Calculated properties

crystal, space group, case, method, remark, result
orthorhombic Ga3In2O3P3, Pmm2, -, hybrid DFT (HSE06), -, theoretical Eg 1.39 eV
BaZn2Al, R-3m, -, hybrid DFT (HSE06), -, "stiffness matrix element C13 18.07 GPa; stiffness matrix element C33 65.65 GPa; stiffness matrix element C44 12.78 GPa; Hill-averaged Poisson ratio 0.289; longitudinal wave velocity of the polycrystalline aggregate 3.700 km s⁻¹; speed of sound (shear waves, polycrystal) 2.014 km s⁻¹"
NaIrSSe, R3m, -, DFT (PBEsol), -, direction-averaged hole mass mh (harmonic mean) 0.974 mₑ; isotropic shear modulus μ (Hill approximation) 25.62 GPa; polycrystalline Young's modulus (Hill) 68.31 GPa; stiffness matrix element C11 152.1 GPa; stiffness matrix element C12 53.28 GPa
cubic ScZn3, Fm-3m, -, WC, -, density of states N(E) averaged over approximately EF ± 0.2 eV 0.312 states/eV per atom; avg. Fermi velocity vF 7.618 10⁵ m/s
orthorhombic CuRhTi4, Cmmm, -, HSE03+SOC, -, cell volume per atom 15.2 Å³ per atom
monoclinic Al4As3PSi4, Cm, -, DFT (r2SCAN), doubtful, electron effective mass m* 0.34 mₑ
ScAlSn, Cmcm, -, DFT (r2SCAN), -, cell volume per atom 21.2 Å³ per atom
rhombohedral MoS4Ti, R3m, "ε_[1-100] = -2.4%, uniaxial", r2SCAN+D3(BJ), -, density of states N(E) averaged over approximately EF ± 0.2 eV 0.226 states/eV per atom; strain energy 5.813 meV/atom; stress along the uniaxial loading direction (positive for tension) -4.303 GPa